DFT results

wurtzite AlN [P63mc], Sn-vacancy pair (Sn(Al)–V(Al)), lowest-energy state along the hop path by r²SCAN (remark: a rival form or path lies close; not checked against measurements) -> lowest principal value of the defect elastic dipole, q = -2, Fermi energy at the valence-band maximum (expansion positive) -1.0 eV, middle of the three eigenvalues of the elastic dipole P, charge state q = -2, Fermi level pinned at the VBM, P > 0 for expansion 25.9 eV, P_max(q = -2, E_F = E_VBM), largest eigenvalue of the elastic dipole tensor (positive = expansion) 25.9 eV
beta-Si3N4 [P63/m], interstitial Au, in its lowest form at each charge by DD-r2SCAN (remark: not checked against measurements) -> lowest principal value of the defect elastic dipole, q = -1, Fermi energy at the valence-band maximum (expansion positive) 7.1 eV, middle of the three eigenvalues of the elastic dipole P, charge state q = -1, Fermi level pinned at the VBM, P > 0 for expansion 9.8 eV, P_max(q = -1, E_F = E_VBM), largest eigenvalue of the elastic dipole tensor (positive = expansion) 9.8 eV
diamond cubic Si, H-O pair (H(i)–O(i)), lowest-energy configuration for each charge state by DD-r2SCAN -> lowest principal value of the defect elastic dipole, q = -1, Fermi energy at the valence-band maximum (expansion positive) 4.2 eV, middle of the three eigenvalues of the elastic dipole P, charge state q = -1, Fermi level pinned at the VBM, P > 0 for expansion 4.2 eV, P_max(q = -1, E_F = E_VBM), largest eigenvalue of the elastic dipole tensor (positive = expansion) 13.5 eV
bixbyite In2O3 [Ia-3], C on O's site next to interstitial H, in its lowest form at each charge by r²SCAN (remark: not checked against measurements) -> lowest principal value of the defect elastic dipole, q = +1, Fermi energy at the valence-band maximum (expansion positive) 3.0 eV, middle of the three eigenvalues of the elastic dipole P, charge state q = +1, Fermi level pinned at the VBM, P > 0 for expansion 5.7 eV, P_max(q = +1, E_F = E_VBM), largest eigenvalue of the elastic dipole tensor (positive = expansion) 19.8 eV
cassiterite (SnO2), Al incorporated on the Sn sublattice (Al(Sn)), lowest-energy configuration for each charge state by HSE06 (remark: not checked against measurements) -> lowest principal value of the defect elastic dipole, q = -1, Fermi energy at the valence-band maximum (expansion positive) -13.8 eV, middle of the three eigenvalues of the elastic dipole P, charge state q = -1, Fermi level pinned at the VBM, P > 0 for expansion -9.6 eV, P_max(q = -1, E_F = E_VBM), largest eigenvalue of the elastic dipole tensor (positive = expansion) -7.6 eV
FeSi-type CoSi, antisite Si on the Co sublattice (Si(Co)) by r²SCAN (remark: not checked against measurements) -> lowest eigenvalue of the elastic dipole tensor (positive for lattice expansion) 7.7 eV, P_2, elastic dipole tensor eigenvalue with P_1 ≤ P_2 ≤ P_3 (positive for expansion) 7.7 eV, largest principal value of the elastic dipole tensor (positive for lattice expansion) 10.4 eV
alpha-quartz SiO2 [P3221], Pd incorporated on the Si sublattice (Pd(Si)), lowest-energy configuration for each charge state by HSE06 (remark: the spin is unsure; the supercell may bias an open shell's anisotropy; not checked against measurements) -> lowest principal elastic dipole moment at charge 0 (positive sign: defect expands the lattice) -6.6 eV, intermediate eigenvalue of the elastic dipole tensor in charge state 0 (positive for lattice expansion) 3.8 eV, highest principal component of the elastic dipole tensor, P_max (charge state 0, positive for expansion of the host) 6.6 eV
Hf1 O2 [Pca21], H-O pair (H(i)–O(i)), lowest-energy configuration for each charge state by r²SCAN (remark: not checked against measurements) -> lowest principal value of the defect elastic dipole, q = -1, Fermi energy at the valence-band maximum (expansion positive) 7.6 eV, middle of the three eigenvalues of the elastic dipole P, charge state q = -1, Fermi level pinned at the VBM, P > 0 for expansion 13.2 eV, P_max(q = -1, E_F = E_VBM), largest eigenvalue of the elastic dipole tensor (positive = expansion) 19.8 eV
rock salt MgO, B-vacancy pair (B(Mg)–V(O)), lowest-energy configuration for each charge state by r²SCAN (remark: not checked against measurements) -> lowest principal value of the defect elastic dipole, q = +1, Fermi energy at the valence-band maximum (expansion positive) 0.3 eV, middle of the three eigenvalues of the elastic dipole P, charge state q = +1, Fermi level pinned at the VBM, P > 0 for expansion 2.0 eV, P_max(q = +1, E_F = E_VBM), largest eigenvalue of the elastic dipole tensor (positive = expansion) 8.3 eV
Ga1 In1 O4 Zn1 [P2/m], P incorporated on the O sublattice (P(O)), chemically ordered cations, lowest-energy relaxed structure in each charge state by DD-r2SCAN (remark: not checked against measurements) -> lowest principal value of the defect elastic dipole, q = -1, Fermi energy at the valence-band maximum (expansion positive) 18.9 eV, middle of the three eigenvalues of the elastic dipole P, charge state q = -1, Fermi level pinned at the VBM, P > 0 for expansion 20.2 eV, P_max(q = -1, E_F = E_VBM), largest eigenvalue of the elastic dipole tensor (positive = expansion) 20.7 eV
4H-SiC [P63mc], interstitial O (O(i)), lowest-energy configuration for each charge state by r²SCAN (remark: not checked against measurements) -> lowest principal elastic dipole moment at charge 0 (positive sign: defect expands the lattice) 2.9 eV, intermediate eigenvalue of the elastic dipole tensor in charge state 0 (positive for lattice expansion) 7.9 eV, highest principal component of the elastic dipole tensor, P_max (charge state 0, positive for expansion of the host) 31.6 eV
zinc blende InP, N-vacancy pair (N(P)–V(In)), lowest-energy configuration for each charge state by HSE06 -> lowest principal value of the defect elastic dipole, q = -3, Fermi energy at the valence-band maximum (expansion positive) -15.7 eV, middle of the three eigenvalues of the elastic dipole P, charge state q = -3, Fermi level pinned at the VBM, P > 0 for expansion -15.7 eV, P_max(q = -3, E_F = E_VBM), largest eigenvalue of the elastic dipole tensor (positive = expansion) -10.0 eV
C [Fd-3m], Ga on C's site, in its lowest form at each charge by HSE06 -> lowest principal value of the defect elastic dipole, q = +1, Fermi energy at the valence-band maximum (expansion positive) 28.0 eV, middle of the three eigenvalues of the elastic dipole P, charge state q = +1, Fermi level pinned at the VBM, P > 0 for expansion 28.0 eV, P_max(q = +1, E_F = E_VBM), largest eigenvalue of the elastic dipole tensor (positive = expansion) 38.2 eV
zinc blende SiGe [F-43m], interstitial F (F(i)), atomically ordered alloy, global-minimum geometry for each charge state q by DD-r2SCAN (remark: the same atoms are lower as another defect; not checked against measurements) -> lowest principal value of the defect elastic dipole, q = +1, Fermi energy at the valence-band maximum (expansion positive) 4.3 eV, middle of the three eigenvalues of the elastic dipole P, charge state q = +1, Fermi level pinned at the VBM, P > 0 for expansion 4.3 eV, P_max(q = +1, E_F = E_VBM), largest eigenvalue of the elastic dipole tensor (positive = expansion) 17.5 eV
α-Al2O3 [R-3c], Zn incorporated on the Al sublattice (Zn(Al)), lowest-energy configuration for each charge state by DD-r2SCAN (remark: not checked against measurements) -> lowest principal value of the defect elastic dipole, q = -1, Fermi energy at the valence-band maximum (expansion positive) 2.9 eV, middle of the three eigenvalues of the elastic dipole P, charge state q = -1, Fermi level pinned at the VBM, P > 0 for expansion 13.4 eV, P_max(q = -1, E_F = E_VBM), largest eigenvalue of the elastic dipole tensor (positive = expansion) 13.4 eV
hexagonal close-packed Ru, substitutional Ge atom (Ge(Ru)) by RPBE (remark: the same calculation in PBEsol missed its lab check) -> lowest eigenvalue of the elastic dipole tensor (positive for lattice expansion) 1.2 eV, P_2, elastic dipole tensor eigenvalue with P_1 ≤ P_2 ≤ P_3 (positive for expansion) 1.2 eV, largest principal value of the elastic dipole tensor (positive for lattice expansion) 3.9 eV
zinc-blende GaAs [F-43m], interstitial Al, in the lowest form on its migration path by HSE06 (remark: a rival form or path lies close; the same calculation in r2SCAN missed its lab check) -> lowest principal value of the defect elastic dipole, q = +1, Fermi energy at the valence-band maximum (expansion positive) 8.1 eV, middle of the three eigenvalues of the elastic dipole P, charge state q = +1, Fermi level pinned at the VBM, P > 0 for expansion 9.6 eV, P_max(q = +1, E_F = E_VBM), largest eigenvalue of the elastic dipole tensor (positive = expansion) 9.6 eV
Ta [Im-3m], Al-vacancy complex (Al(Ta)–V(Ta)), lowest-energy state along the hop path by RPBE (remark: a rival form or path lies close; the same calculation in PBEsol missed its lab check) -> lowest eigenvalue of the elastic dipole tensor (positive for lattice expansion) -13.2 eV, P_2, elastic dipole tensor eigenvalue with P_1 ≤ P_2 ≤ P_3 (positive for expansion) -13.2 eV, largest principal value of the elastic dipole tensor (positive for lattice expansion) -11.7 eV
hcp Co [P63/mmc], Ti-vacancy complex (Ti(Co)–V(Co)), lowest-energy state along the hop path by PBEsol (remark: a rival form or path lies close; the same calculation in RPBE missed its lab check) -> lowest eigenvalue of the elastic dipole tensor (positive for lattice expansion) -3.0 eV, P_2, elastic dipole tensor eigenvalue with P_1 ≤ P_2 ≤ P_3 (positive for expansion) -2.2 eV, largest principal value of the elastic dipole tensor (positive for lattice expansion) 2.2 eV
zinc-blende ZnS [F-43m], O on S's site next to a vacancy of S, in the lowest form on its migration path by HSE06 (remark: not checked against measurements) -> lowest principal value of the defect elastic dipole, q = +2, Fermi energy at the valence-band maximum (expansion positive) -0.5 eV, middle of the three eigenvalues of the elastic dipole P, charge state q = +2, Fermi level pinned at the VBM, P > 0 for expansion -0.1 eV, P_max(q = +2, E_F = E_VBM), largest eigenvalue of the elastic dipole tensor (positive = expansion) 2.9 eV
cubic Y2O3, interstitial Si (Si(i)), lowest-energy state along the hop path by PBEsol (remark: not checked against measurements) -> lowest principal value of the defect elastic dipole, q = +4, Fermi energy at the valence-band maximum (expansion positive) 18.2 eV, middle of the three eigenvalues of the elastic dipole P, charge state q = +4, Fermi level pinned at the VBM, P > 0 for expansion 19.8 eV, P_max(q = +4, E_F = E_VBM), largest eigenvalue of the elastic dipole tensor (positive = expansion) 22.4 eV
Hf1 O4 Zr1 [Pc], Mg-N pair (Mg(Hf)–N(O)), atomically ordered alloy, global-minimum geometry for each charge state q by r²SCAN (remark: the supercell may bias an open shell's anisotropy; not checked against measurements) -> lowest principal value of the defect elastic dipole, q = +2, Fermi energy at the valence-band maximum (expansion positive) -1.5 eV, middle of the three eigenvalues of the elastic dipole P, charge state q = +2, Fermi level pinned at the VBM, P > 0 for expansion 4.7 eV, P_max(q = +2, E_F = E_VBM), largest eigenvalue of the elastic dipole tensor (positive = expansion) 11.3 eV
BN [F-43m], C on N's site, in its lowest form at each charge by r²SCAN (remark: not checked against measurements) -> lowest principal value of the defect elastic dipole, q = +1, Fermi energy at the valence-band maximum (expansion positive) 4.8 eV, middle of the three eigenvalues of the elastic dipole P, charge state q = +1, Fermi level pinned at the VBM, P > 0 for expansion 8.1 eV, P_max(q = +1, E_F = E_VBM), largest eigenvalue of the elastic dipole tensor (positive = expansion) 8.1 eV
α-GaN, interstitial Pt (Pt(i)), lowest-energy state along the hop path by PBEsol (remark: not checked against measurements) -> lowest principal elastic dipole moment at charge 0 (positive sign: defect expands the lattice) 22.9 eV, intermediate eigenvalue of the elastic dipole tensor in charge state 0 (positive for lattice expansion) 23.4 eV, highest principal component of the elastic dipole tensor, P_max (charge state 0, positive for expansion of the host) 32.8 eV
wurtzite ZnO [P63mc], Si-vacancy pair (Si(Zn)–V(Zn)), lowest-energy configuration for each charge state by HSE06 (remark: not checked against measurements) -> lowest principal value of the defect elastic dipole, q = +1, Fermi energy at the valence-band maximum (expansion positive) -1.2 eV, middle of the three eigenvalues of the elastic dipole P, charge state q = +1, Fermi level pinned at the VBM, P > 0 for expansion -0.5 eV, P_max(q = +1, E_F = E_VBM), largest eigenvalue of the elastic dipole tensor (positive = expansion) 3.2 eV
monoclinic Ga2O3, interstitial H (H(i)), lowest-energy state along the hop path by PBEsol (remark: not checked against measurements) -> lowest principal value of the defect elastic dipole, q = +1, Fermi energy at the valence-band maximum (expansion positive) 2.2 eV, middle of the three eigenvalues of the elastic dipole P, charge state q = +1, Fermi level pinned at the VBM, P > 0 for expansion 2.2 eV, P_max(q = +1, E_F = E_VBM), largest eigenvalue of the elastic dipole tensor (positive = expansion) 3.8 eV
face-centered cubic Rh, Nb-vacancy complex (Nb(Rh)–V(Rh)), lowest-energy state along the hop path by r²SCAN (remark: a rival form or path lies close; the same calculation in PBEsol missed its lab check) -> lowest eigenvalue of the elastic dipole tensor (positive for lattice expansion) -4.6 eV, P_2, elastic dipole tensor eigenvalue with P_1 ≤ P_2 ≤ P_3 (positive for expansion) -2.1 eV, largest principal value of the elastic dipole tensor (positive for lattice expansion) -1.8 eV
bcc W, Co-vacancy complex (Co(W)–V(W)), lowest-energy state along the hop path by PBEsol (remark: this method missed its lab check) -> lowest eigenvalue of the elastic dipole tensor (positive for lattice expansion) -19.3 eV, P_2, elastic dipole tensor eigenvalue with P_1 ≤ P_2 ≤ P_3 (positive for expansion) -19.3 eV, largest principal value of the elastic dipole tensor (positive for lattice expansion) -19.0 eV
monoclinic ZrO2, Ru incorporated on the Zr sublattice (Ru(Zr)), lowest-energy configuration for each charge state by DD-r2SCAN (remark: the supercell may bias an open shell's anisotropy; not checked against measurements) -> lowest principal elastic dipole moment at charge 0 (positive sign: defect expands the lattice) -10.7 eV, intermediate eigenvalue of the elastic dipole tensor in charge state 0 (positive for lattice expansion) -2.3 eV, highest principal component of the elastic dipole tensor, P_max (charge state 0, positive for expansion of the host) 1.5 eV